First-principles data

CCSD(T)//PBE0-D3(BJ) run on gas-phase reaction Ni(CO)3(SMe2) → Ni(CO)2(SMe2) + CO finished: BDE at 298 K = 119.4 kJ mol⁻¹
CCSD(T)//PBE0-D3(BJ) run on gas-phase reaction Ni(CO)3(OH2) → Ni(CO)2(OH2) + CO finished: BDE at 298 K = 112.2 kJ mol⁻¹